Si₄C₃Ge [Pmm2], at 6 GPa
functional: SevenNet-0 (machine-learned potential)
lowest optical phonon at the zone centre (negative if imaginary): 108.2 cm⁻¹

titanium aluminide [Fd3̄m]
functional: HSE12
remark: doubtful
volume: 16 Å³ per atom

Mg₂CoZn₂Hg [C2/m], on the lattice of Mg2CoZn2Cu
functional: r2SCAN meta-GGA
remark: without LO-TO splitting
highest zone-center phonon frequency: 362 cm⁻¹

Ru₂Al₂Ge [P3̄m1]
functional: GGA-PBEsol
theoretical band gap: 0.0 eV